Computed values

Q: What does GGA-PBE give for 3C-carborundum?
A: The energy relative to the R3m structure is 0.36 meV/atom.